Calculated properties

Within r2SCAN, Sn8Ba3Li4 (C2/m, no. 12) is found to have an elastic shear modulus of 22 GPa and a Young's modulus of elasticity of 55 GPa.

Cr4Cu3YO12 (Im-3, no. 204) was studied in r2SCAN+U, where its elastic shear modulus equals 124 GPa and its Young's modulus of elasticity equals 316 GPa.

SnCs2Te4 (Pnma, no. 62) was studied in r2SCAN+rVV10, where its elastic shear modulus equals 10 GPa and its Young's modulus of elasticity equals 25 GPa.

Within r2SCAN, Sc6Se2S (P21/c) is found to have an elastic shear modulus of 43 GPa and a Young's modulus of elasticity of 107 GPa.

Within r2SCAN, Y6P5 (C2/m, no. 12) is found to have an elastic shear modulus of 55 GPa and a Young's modulus of elasticity of 134 GPa.

Within r2SCAN, AlTi4N2 (Cmcm, no. 63) is found to have an elastic shear modulus of 120 GPa and a Young's modulus of elasticity of 295 GPa.

TaGe2 (P6_222, no. 180) was studied in r2SCAN+rVV10, where its elastic shear modulus equals 121 GPa and its Young's modulus of elasticity equals 293 GPa.

Within r2SCAN, Ta2CaN4 (Ama2, no. 40) is found to have an elastic shear modulus of 111 GPa and a Young's modulus of elasticity of 269 GPa.

Within r2SCAN, WThB4 (Cmmm, no. 65) is found to have an elastic shear modulus of 200 GPa and a Young's modulus of elasticity of 467 GPa.

Y5GeS4 (I4/m, no. 87) was studied in r2SCAN, where its elastic shear modulus equals 56 GPa and its Young's modulus of elasticity equals 140 GPa.

Cu3AsSe4 (Pmn2_1, no. 31) was studied in r2SCAN, where its elastic shear modulus equals 28 GPa and its Young's modulus of elasticity equals 74 GPa. In the lab, Cu3AsSe4 (I-42m) shows a shear modulus of 25.2 GPa (298 K, ultrasound) and a Young's modulus of 70 GPa (298 K).

Ga2Y4O9 (P2_1/c, no. 14) was studied in r2SCAN+rVV10, where its elastic shear modulus equals 63 GPa and its Young's modulus of elasticity equals 163 GPa.

Sr2Ni (Pnma) was studied in r2SCAN+rVV10, where its elastic shear modulus equals 11 GPa and its Young's modulus of elasticity equals 26 GPa.

Within r2SCAN+rVV10, Ni2Sc7Te2 (Imm2, no. 44) is found to have an elastic shear modulus of 40 GPa and a Young's modulus of elasticity of 104 GPa.

Zr4RuPd (P4/mcc) was studied in r2SCAN, where its elastic shear modulus equals 15 GPa and its Young's modulus of elasticity equals 44 GPa.

Pd5Se4 (I4/m, no. 87) was studied in r2SCAN, where its elastic shear modulus equals 15 GPa and its Young's modulus of elasticity equals 43 GPa.

Within r2SCAN+rVV10, BiRhTe (Pca21) is found to have an elastic shear modulus of 62 GPa and a Young's modulus of elasticity of 155 GPa.

B2 RhMg was studied in PBEsol, where its elastic shear modulus equals 65 GPa and its Young's modulus of elasticity equals 167 GPa.

Ni2La2Te (P-6m2, no. 187) was studied in r2SCAN+rVV10, where its elastic shear modulus equals 17 GPa and its Young's modulus of elasticity equals 47 GPa.

Pt3La4Te (P6_3/mmc, no. 194) was studied in r2SCAN+rVV10, where its elastic shear modulus equals 30 GPa and its Young's modulus of elasticity equals 79 GPa.

TaFeMnMgO6 (R3, no. 146) was studied in r2SCAN+U, where its elastic shear modulus equals 80 GPa and its Young's modulus of elasticity equals 209 GPa.

Within r2SCAN+rVV10, Mg5NdSb4 (P-3m1, no. 164) is found to have an elastic shear modulus of 21 GPa and a Young's modulus of elasticity of 55 GPa.

In2Ge2O7 (Fd-3m, no. 227) was studied in r2SCAN, where its elastic shear modulus equals 98 GPa and its Young's modulus of elasticity equals 257 GPa.

Al3RuSc4 (P4/mmm, no. 123) was studied in r2SCAN, where its elastic shear modulus equals 57 GPa and its Young's modulus of elasticity equals 143 GPa.

Within r2SCAN+rVV10, Sc3Te4 (R3m, no. 160) is found to have an elastic shear modulus of 18 GPa and a Young's modulus of elasticity of 46 GPa.

NaCu3F7 (C2/c) was studied in r2SCAN+U, where its elastic shear modulus equals 31 GPa and its Young's modulus of elasticity equals 81 GPa.

RhNiGe (Pnma, no. 62) was studied in r2SCAN+rVV10, where its elastic shear modulus equals 67 GPa and its Young's modulus of elasticity equals 183 GPa.

Within r2SCAN, ordered Hf0.25Zr0.75N (P-3m1, no. 164) is found to have an elastic shear modulus of 182 GPa and a Young's modulus of elasticity of 442 GPa.

Pd3Ge (I4/mcm) was studied in r2SCAN, where its elastic shear modulus equals 48 GPa and its Young's modulus of elasticity equals 131 GPa.

Within r2SCAN+D4, As4Se3 (Pnma, no. 62) is found to have an elastic shear modulus of 6 GPa and a Young's modulus of elasticity of 14 GPa.

Au3NaO4 (P2_1/c, no. 14) was studied in r2SCAN, where its elastic shear modulus equals 26 GPa and its Young's modulus of elasticity equals 71 GPa.

Within r2SCAN, Sn3Hf5O (P6_3/mcm, no. 193) is found to have an elastic shear modulus of 61 GPa and a Young's modulus of elasticity of 159 GPa.